PBE segregation energy in McLean's isotherm gives 0.12% In-doped Cu with 200 nm grains and Σ5(100) twist GBs a solute left in the grains of 0.084 at%.